gold tin indium antimonide (AuSn4InSb4) (space group P2, no. 3), -1% [001] uniaxial strain
functional: DFT (PBEsol)
remark: doubtful
density of states N(E) averaged over approximately EF ± 0.2 eV: 0.491 states/eV per atom

GeSnPAs (space group I212121)
functional: DFT (r2SCAN)
density of states N(E) averaged over approximately EF ± 0.2 eV: 0.266 states/eV per atom

Y4SeO2 (space group R-3m), -0.5% biaxial strain in the (11-20) plane
functional: v2-sregTM
density of states N(E) averaged over approximately EF ± 0.2 eV: 0.479 states/eV per atom

ScCo2Ga2 (space group I4/mmm), on the lattice of YCo2Ga2
functional: DFT (r2SCAN)
density of states N(E) averaged over approximately EF ± 0.2 eV: 0.555 states/eV per atom

intermetallic Hf3Mn2Ag (space group P4/mmm, no. 123), P = 5 GPa
functional: OFR2
density of states N(E) averaged over approximately EF ± 0.2 eV: 0.687 states/eV per atom

ordered NiSn0.25Si0.75 (space group Cmm2, no. 35), using the Ni4GeSi3 cell parameters
functional: DFT (PBEsol)
density of states N(E) averaged over approximately EF ± 0.2 eV: 0.281 states/eV per atom

niobium gallium fluoride (NbGaF3) (space group Pm-3m, no. 221)
functional: vdW-DF3-opt1
density of states N(E) averaged over approximately EF ± 0.2 eV: 1.194 states/eV per atom

intermetallic La6CoSn2 (space group P-62m, no. 189), (0001) plane strained biaxially by +1.5%, remaining dimensions unchanged
functional: AM05
density of states N(E) averaged over approximately EF ± 0.2 eV: 1.419 states/eV per atom